DFT results

* Ca2Sc2O5 (space group R-3m): r2SCAN+rVV10 modulus of rigidity (G) 53 GPa, Young modulus 136 GPa
* SbAsSeS2 (space group P21/c): r2SCAN+D4 modulus of rigidity (G) 13 GPa, Young modulus 31 GPa
* KMn4Se8 (space group R-3m): r2SCAN modulus of rigidity (G) 20 GPa, Young modulus 52 GPa
* Zn2NHF2 (space group Cc): r2SCAN modulus of rigidity (G) 11 GPa, Young modulus 28 GPa
* Hf4Ir2Pd2Sn2SbAs (space group Pm): r2SCAN modulus of rigidity (G) 55 GPa, Young modulus 147 GPa
* Al2SiO5 (space group C2/c): r2SCAN modulus of rigidity (G) 170 GPa, Young modulus 418 GPa; vs observed: Al2SiO5 (sillimanite, Pnma): shear modulus 91.5 GPa (298 K, Voigt-Reuss-Hill average), Young's modulus 236 GPa (single crystal, isotropic average)
* Ta10C9 (space group C2/m): r2SCAN modulus of rigidity (G) 197 GPa, Young modulus 485 GPa; vs observed: TaC0.90 (alloy, B1, Fm-3m): Young's modulus 477 GPa (polycrystal, 298 K, acoustic measurements)
* indium(III) selenide (space group Cmc21): r2SCAN+rVV10 modulus of rigidity (G) 12 GPa, Young modulus 32 GPa